Calculated properties

[RPBE] ZrSi2 (Cmcm), C49 structure, axes c < a < b, in tension along [100], other stresses relaxed: true tensile stress (at 1% tensile strain) = 1.77 GPa, true tensile stress (at 2.5% tensile strain) = 4.29 GPa, true tensile stress (at 5% tensile strain) = 8.23 GPa, true tensile stress (at 7.5% tensile strain) = 11.7 GPa
[RPBE] W (Pm-3n), A15 structure, in tension along [100], other stresses relaxed (remark: past the first instability in r2SCAN): true tensile stress (at 30% tensile strain) = 44.6 GPa, true tensile stress (at 32.5% tensile strain) = 44.5 GPa, true tensile stress (at 35% tensile strain) = 44.2 GPa, true tensile stress (at 37.5% tensile strain) = 43.7 GPa
[RPBE] VAl₃ (I4/mmm), D0₂₂, [100] uniaxial-stress tension (transverse and shear stresses zero): true tensile stress (at 1% tensile strain) = 1.80 GPa, true tensile stress (at 2.5% tensile strain) = 4.45 GPa, true tensile stress (at 5% tensile strain) = 8.66 GPa, true tensile stress (at 7.5% tensile strain) = 12.5 GPa, true tensile stress (at 10% tensile strain) = 15.6 GPa, true tensile stress (at 12.5% tensile strain) = 17.6 GPa
[PBEsol] Co (P63/mmc), under a constant hydrostatic pressure of 4 GPa, in tension along [0001], other stresses relaxed, stress and strain counted from the hydrostatic state (remark: past the first instability in PBEsol): true tensile stress (at 12.5% tensile strain) = 36.1 GPa, true tensile stress (at 15% tensile strain) = 39.6 GPa, true tensile stress (at 17.5% tensile strain) = 41.9 GPa, true tensile stress (at 20% tensile strain) = 43.5 GPa, true tensile stress (at 22.5% tensile strain) = 44.2 GPa, true tensile stress (at 25% tensile strain) = 44.5 GPa
[PBEsol] Ni₃Si (Pm-3m), L1_2 structure, uniaxial tension along [100], all other stress components relaxed: true tensile stress (at 1% tensile strain) = 2.36 GPa, true tensile stress (at 2.5% tensile strain) = 5.96 GPa
[PBEsol] Ag₃Sn (Pmmn), D0a, axes ordered b < c < a, [100] tension with all other stress components relaxed to zero: true tensile stress (at 10% tensile strain) = 3.17 GPa, true tensile stress (at 10.6% tensile strain) = 3.10 GPa, true tensile stress (at 11.2% tensile strain) = 2.93 GPa, true tensile stress (at 12.5% tensile strain) = 2.50 GPa
[RPBE] NiGe (Pnma), MnP-type phase, cell edges b < a < c, stretched along [100] with zero transverse and shear stresses: true tensile stress (at 15% tensile strain) = 7.95 GPa, true tensile stress (at 17.5% tensile strain) = 9.18 GPa, true tensile stress (at 20% tensile strain) = 10.0 GPa, true tensile stress (at 22.5% tensile strain) = 10.7 GPa, true tensile stress (at 25% tensile strain) = 10.8 GPa, true tensile stress (at 26.2% tensile strain) = 10.6 GPa
[PBEsol] FeAl (Pm-3m), stretched along [110], otherwise unconstrained (remark: past the first instability in r2SCAN): true tensile stress (at 7.5% tensile strain) = 19.5 GPa, true tensile stress (at 10% tensile strain) = 24.3 GPa, true tensile stress (at 12.5% tensile strain) = 28.3 GPa, true tensile stress (at 15% tensile strain) = 31.6 GPa, true tensile stress (at 17.5% tensile strain) = 34.2 GPa, true tensile stress (at 20% tensile strain) = 36.1 GPa
[r2SCAN] Ru (Fm-3m), stretched along [100] with all other stress components relaxed to a constant 4 GPa hydrostatic pressure, stress and strain in excess of their hydrostatic values: true tensile stress (at 1% tensile strain) = 3.47 GPa, true tensile stress (at 2.5% tensile strain) = 8.43 GPa, true tensile stress (at 5% tensile strain) = 17.1 GPa
[PBEsol] NbSi2 (P6222), C40 structure, in tension along [2-1-10], other stresses relaxed: true tensile stress (at 1% tensile strain) = 3.37 GPa, true tensile stress (at 2.5% tensile strain) = 7.98 GPa, true tensile stress (at 5% tensile strain) = 14.6 GPa, true tensile stress (at 7.5% tensile strain) = 19.9 GPa, true tensile stress (at 10% tensile strain) = 24.1 GPa, true tensile stress (at 12.5% tensile strain) = 27.2 GPa
[PBEsol] GeTe (R3m), polar rhombohedral structure, [2-1-13] uniaxial tension, remaining stresses fully relaxed: true tensile stress (at 15% tensile strain) = 3.22 GPa, true tensile stress (at 17.5% tensile strain) = 3.17 GPa, true tensile stress (at 20% tensile strain) = 2.99 GPa
[RPBE] NaCl (Fm-3m), stretched along [111], otherwise unconstrained: true tensile stress (at 15% tensile strain) = 4.65 GPa, true tensile stress (at 17.5% tensile strain) = 5.36 GPa, true tensile stress (at 20% tensile strain) = 6.04 GPa
[RPBE] ZrN (Fm-3m), under a constant hydrostatic tension of 2 GPa, in tension along [100], other stresses relaxed, stress and strain counted from the hydrostatic state (remark: past the first instability in r2SCAN): true tensile stress (at 10% tensile strain) = 23.8 GPa, true tensile stress (at 12.5% tensile strain) = 23.9 GPa, true tensile stress (at 15% tensile strain) = 23.0 GPa
[r2SCAN] Cu (Fm-3m), ordered alloy formed by replacing 1 out of every 16 Cu atoms with Mg, Cu₁₅Mg (neutral, Im-3m), loaded in tension along [110] with the transverse and shear stresses relaxed: true tensile stress (at 1% tensile strain) = 1.30 GPa, true tensile stress (at 2.5% tensile strain) = 2.80 GPa, true tensile stress (at 5% tensile strain) = 4.31 GPa, true tensile stress (at 6.2% tensile strain) = 4.55 GPa, true tensile stress (at 7% tensile strain) = 4.55 GPa, true tensile stress (at 7.5% tensile strain) = 4.56 GPa
[PBEsol] GaAs (F-43m), stretched along [100] with all other stress components relaxed to a constant 8 GPa hydrostatic pressure, stress and strain in excess of their hydrostatic values (remark: past the first instability in r2SCAN): true tensile stress (at 25% tensile strain) = 21.4 GPa
[RPBE] Ge (Fd-3m), ordered alloy with Bi on 1 of 16 Ge sites, neutral Ge15Bi cell of symmetry F-43m, in tension along [111], other stresses relaxed: true tensile stress (at 1% tensile strain) = 0.63 GPa, true tensile stress (at 2.5% tensile strain) = 1.82 GPa, true tensile stress (at 5% tensile strain) = 3.75 GPa, true tensile stress (at 7.5% tensile strain) = 5.45 GPa, true tensile stress (at 10% tensile strain) = 6.86 GPa, true tensile stress (at 12.5% tensile strain) = 7.96 GPa
[r2SCAN] CoAl (Pm-3m), stretched along [111] with all other stress components relaxed to a constant 4 GPa hydrostatic pressure, stress and strain in excess of their hydrostatic values (remark: run without spin, though a magnetic state lies lower at the highest stress): true tensile stress (at 1% tensile strain) = 3.97 GPa, true tensile stress (at 2.5% tensile strain) = 9.25 GPa, true tensile stress (at 5% tensile strain) = 16.7 GPa, true tensile stress (at 7.5% tensile strain) = 22.5 GPa, true tensile stress (at 10% tensile strain) = 26.9 GPa, true tensile stress (at 12.5% tensile strain) = 30.2 GPa
[rev-vdW-DF2] P (Cmce), A17 type, a < c < b, [001] tensile loading with all other stress components relaxed: true tensile stress (at 1% tensile strain) = 0.45 GPa, true tensile stress (at 2.5% tensile strain) = 1.04 GPa, true tensile stress (at 5% tensile strain) = 2.03 GPa, true tensile stress (at 7.5% tensile strain) = 2.99 GPa, true tensile stress (at 10% tensile strain) = 3.89 GPa, true tensile stress (at 12.5% tensile strain) = 4.67 GPa
[PBEsol] TaAl₃ (I4/mmm), D0₂₂ lattice strained normal to the (110) plane, in-plane lattice parameters held fixed: true tensile stress (at 18% tensile strain) = 25.7 GPa, true tensile stress (at 21% tensile strain) = 26.0 GPa, true tensile stress (at 24% tensile strain) = 25.8 GPa, true tensile stress (at 27% tensile strain) = 25.2 GPa
[r2SCAN] Rh (Fm-3m), strained along the (110) plane normal, no lateral cell relaxation (remark: run without spin, though a magnetic state lies lower at the highest stress): true tensile stress (at 1.2% tensile strain) = 5.86 GPa, true tensile stress (at 3% tensile strain) = 13.3 GPa, true tensile stress (at 6% tensile strain) = 22.6 GPa, true tensile stress (at 9% tensile strain) = 28.4 GPa
[r2SCAN] ZrAl₃ (I4/mmm), D0₂₃ structure, uniaxial tension along [001], all other stresses relaxed: true tensile stress (at 1% tensile strain) = 2.05 GPa, true tensile stress (at 2.5% tensile strain) = 4.89 GPa, true tensile stress (at 5% tensile strain) = 9.23 GPa, true tensile stress (at 7.5% tensile strain) = 13.1 GPa, true tensile stress (at 10% tensile strain) = 16.5 GPa, true tensile stress (at 12.5% tensile strain) = 19.0 GPa
[r2SCAN] Mo (Im-3m), ordered alloy with Au on 1 of 16 Mo sites, neutral Mo15Au cell of symmetry Pm-3m, in tension along [100], other stresses relaxed: true tensile stress (at 12.5% tensile strain) = 21.7 GPa, true tensile stress (at 15% tensile strain) = 20.6 GPa
[RPBE] ZnO (P63mc), wurtzite structure, in uniaxial strain normal to (11-20), lateral lattice held: true tensile stress (at 18% tensile strain) = 19.6 GPa
[PBEsol] HfN (Fm-3m), in tension along [110], other stresses relaxed: true tensile stress (at 1% tensile strain) = 3.72 GPa, true tensile stress (at 2.5% tensile strain) = 8.92 GPa, true tensile stress (at 5% tensile strain) = 16.8 GPa, true tensile stress (at 7.5% tensile strain) = 24.1 GPa, true tensile stress (at 10% tensile strain) = 30.3 GPa, true tensile stress (at 12.5% tensile strain) = 35.7 GPa